Simulation summary

When Ga3PAsSb (C222) is calculated with r²SCAN, the lowest zone-centre optic mode frequency (negative when imaginary) is 66.53 cm-1, the direction-averaged lattice contribution to the thermal conductivity at 300 K is 21.54 W m-1 K-1 and the isotopically pure lattice thermal conductivity κ_pure at 300 K, averaged over x, y and z is 21.93 W m-1 K-1.